crystal & space group & theory & remark & B/G & speed of sound (longitudinal) [km/s] & shear sound velocity [km/s] & average acoustic velocity [km/s] & Debye characteristic temperature [K] & κ_min [W/mK] \\
\hline
Y2ScIr2 & #12 & DFT (r2SCAN) & metallic, and in good metals electrons carry most of the heat & 3.60 & 3.97 & 1.79 & 2.02 & 215 & 0.54 \\
CsMoO3(IO3) & #33 & DFT (r2SCAN) & - & 1.79 & 3.53 & 2.00 & 2.22 & 256 & 0.63 \\
AuCrO4 & #11 & r2SCAN+U & - & 1.97 & 2.84 & 1.56 & 1.74 & 212 & 0.56 \\
TaW6Mo5 & #71 & DFT (r2SCAN) & metallic, and in good metals electrons carry most of the heat & 2.07 & 5.59 & 3.03 & 3.38 & 400 & 1.0 \\
BaS3 & #41 & r2SCAN+rVV10 & - & 4.31 & 3.45 & 1.45 & 1.64 & 162 & 0.39 \\
C10H16Ag2I4N4 & #2 & r2SCAN+rVV10 & - & 2.50 & 2.56 & 1.31 & 1.46 & 184 & 0.52 \\
SnV2O6 & #12 & DFT (r2SCAN) & - & 2.18 & 7.52 & 4.01 & 4.48 & 597 & 1.7 \\
Li2SnTeO6 & #34 & DFT (r2SCAN) & - & 1.73 & 6.03 & 3.45 & 3.83 & 514 & 1.5 \\